{"formula": "β-Si3N4(0001) with 6.0 NH2 and 6.0 NH per nm²", "case": "band of the rock of CH3 bonded to C (mixed with the rock of CH2 bonded to C and N; the lower in wavenumber of 2 such; one mode per cell) at the reacting site before the step N-Hf(NH2)(NEtMe)2* + NH3 → N-Hf(NH2)2(NEtMe)* + HNEtMe (earlier: Hf(NEtMe)4 binds at N-H and loses NEtMe as HNEtMe, then NH3 replaces the grafted group's NEtMe with NH2, releasing HNEtMe), 1.5 nm² cell", "xc": "rev-vdW-DF2", "remark": "not checked against measurements", "infrared intensity (per cell, field normal to the surface) [km/mol]": 7.2}
{"formula": "alpha-cristobalite SiO2 (101) surface carrying 4.9 × 10¹⁴ single silanols/cm²", "case": "band of the wag of CH2 bonded to C and Ru (mixed with the bend of OH bonded to Si; the lower in wavenumber of 2 such; one mode per cell) at the reacting site after the step O-H* + Ru(EtCp)(dmpd) → O-Ru(dmpd)* + EtCpH (dmpd = 2,4-dimethylpentadienyl), computational cell 1.6 nm² in area", "xc": "rev-vdW-DF2", "remark": "not checked against measurements; the product may have lower forms", "infrared intensity (per cell, field normal to the surface) [km/mol]": 0.0}
{"formula": "otherwise H-covered Si(111)", "case": "band of the Ge-H stretch of GeH bonded to three Si (one mode per cell) at the reacting site before the step Cl* + H* → HCl(g) (at two neighbouring top atoms (Ge-Cl and Ge-H)), 1.2 nm² cell", "xc": "DFT (PBEsol)", "remark": "not checked against measurements; rough, from few k-points", "infrared intensity (per cell, summed over both in-plane directions) [km/mol]": 0.1}